First-principles data

Crystal; System; Method; Remark; Result
H2 adsorbed on Al-terminated Al3Ta(110) precovered with 8.6 Cl per nm²; 1.4 nm² cell; optB88-vdW//rev-vdW-DF2; "the same calculation in rev-vdW-DF2 missed its lab check on clean surfaces; the surface itself rearranges; the layer has a lower arrangement that the search missed; may include a further rebuilding of the surface"; "ΔE_ads (negative for stable adsorption) -0.09 eV; change in adsorption energy relative to the clean surface (positive = weaker binding) -0.02 eV"
RuCl2(CO)3/RuAl(110) with mixed Al/Ru termination; -; optB88-vdW//rev-vdW-DF2; the same calculation in rev-vdW-DF2 missed its lab check; "ΔE_ads (negative for stable adsorption) -4.66 eV; formation energy E_f with respect to solid ruthenium and gaseous CH4, H2O, HCl and H2 0.95 eV"